Simulation summary

crystal & functional & interatomic distance from rhenium to the oxygen atom of the leaving ligand in the reactant [angstrom] & cumulative Wiberg-Mayer bond order of the leaving ligand to the remaining fragment & k_rel (relaxed force constant) of the bond undergoing dissociation [N/m] & net charge on the dissociating ligand in the undissociated reactant from Bader analysis [e] & electronic bond dissociation energy without fragment relaxation [kJ mol⁻¹] \\
\hline
gas-phase reaction ReO3(OEt) → ReO3 + OEt & PBE0-D3(BJ) & 1.835 & 0.85 & 484 & -0.43 & 433 \\